Simulation summary

According to HSE06 hybrid DFT, Cu substituting for Mg (site 2 of 2) in Mg2CdZn3Te6 (P1) (1 in 4) has a computed largest spacing between adjacent energy levels near the Fermi level of 1.922 eV and a computed electronic gap between occupied and empty levels of 0.000 eV.